{"compound": "alpha-quartz SiO2", "space_group": "P3221", "system": "Sn on Si's site next to interstitial O, charge 0, atom: O with 1 O at 1.52 Å and 1 Sn at 1.97 Å, part of the defect", "method": "r²SCAN", "QTAIM atomic charge of O in the ground state [e]": -0.63, "Bader charge difference Δq of O (defective minus pristine crystal) [e]": 0.99}